At the r²SCAN+U level, monoclinic SnVO$_{2}$ [C2/m] shows a formation energy of -1.8 eV per atom. At the r²SCAN+U level, Ag2MnF6 [P-3] shows a formation energy of -2.0 eV per atom. According to HSE, triclinic BaGa$_{2}$GeSe$_{6}$ [P1] has a formation energy of -1.0 eV per atom. According to r²SCAN, monoclinic MnFeB$_{2}$ [P2$_{1}$/m] has a formation energy of -0.4 eV per atom. At the r²SCAN level, dolomite-type MgSn(BO$_{3}$)$_{2}$ shows a formation energy of -2.5 eV per atom. According to HSE, orthorhombic La$_{3}$VO$_{6}$ [Cmc2$_{1}$] has a formation energy of -3.3 eV per atom. According to r²SCAN, Zn2SnGeP4 [I-4] has a formation energy of -0.3 eV per atom. According to r²SCAN+rVV10, cubic SiN$_{2}$ [Pa-3] has a formation energy of -0.7 eV per atom. According to r²SCAN, hexagonal Cu$_{4}$GaSn [P-6m2] has a formation energy of 0.1 eV per atom. According to r²SCAN, cubic Fe$_{13}$Ga$_{3}$ [Pm-3m] has a formation energy of -0.1 eV per atom. At the GGA-PBEsol level, hexagonal Zr$_{6}$CoAl$_{2}$ [P-62m] shows a formation energy of -0.4 eV per atom. According to r²SCAN+U, γ-CuMoO$_{4}$ has a formation energy of -1.5 eV per atom. According to r²SCAN+rVV10, trigonal Ho$_{2}$GeCl$_{2}$ [P-3m1] has a formation energy of -1.9 eV per atom. At the r²SCAN level, hexagonal LaAuO$_{2}$ [P6$_{3}$/mmc] shows a formation energy of -2.4 eV per atom. According to r²SCAN, orthorhombic Mg$_{5}$TeSe$_{4}$ [Immm] has a formation energy of -1.3 eV per atom. At the r²SCAN level, cubic VTc$_{2}$Ge [Fm-3m] shows a formation energy of -0.4 eV per atom. According to HSE, BaGa2GeS6 [P1] has a formation energy of -1.1 eV per atom. According to r²SCAN, rhombohedral Co$_{4}$Ga$_{3}$Ge [R3] has a formation energy of -0.1 eV per atom. According to r²SCAN, ZrNbC2 [R-3m] has a formation energy of -0.8 eV per atom. According to r²SCAN+U, orthorhombic MnV$_{2}$O$_{5}$ [Cmcm] has a formation energy of -2.4 eV per atom. At the r²SCAN level, orthorhombic Ti$_{3}$Sn$_{7}$O$_{20}$ [Cmmm] shows a formation energy of -2.3 eV per atom. At the r²SCAN+rVV10 level, tetragonal LiUO$_{2}$(PO$_{4}$)·4H$_{2}$O [P4/n] shows a formation energy of -1.9 eV per atom. At the r²SCAN+rVV10 level, monoclinic LaAsP$_{4}$ [P2$_{1}$/m] shows a formation energy of -0.7 eV per atom. At the r²SCAN level, orthorhombic Ti$_{4}$CuO$_{2}$ [Cmcm] shows a formation energy of -1.7 eV per atom. At the r²SCAN level, monoclinic Li$_{2}$SnTe$_{3}$ [Cc] shows a formation energy of -0.7 eV per atom. At the HSE level, MgCu₂SiTe₃S [Cm] shows a formation energy of -0.5 eV per atom. According to r²SCAN, Si2BP [R3m] has a formation energy of 0.0 eV per atom. At the r²SCAN level, tetragonal Hf$_{3}$Si$_{2}$ [P4/mbm] shows a formation energy of -0.8 eV per atom. According to HSE, NiGeO2 [P1] has a formation energy of -1.2 eV per atom. At the HSE level, spinel Sn$_{3}$N$_{4}$ shows a formation energy of 0.2 eV per atom. According to r²SCAN, TbFe₂Al [P3̄m1] has a formation energy of -0.2 eV per atom. According to r²SCAN, tetragonal Ba$_{2}$BeN$_{2}$ [I4/mmm] has a formation energy of -0.9 eV per atom.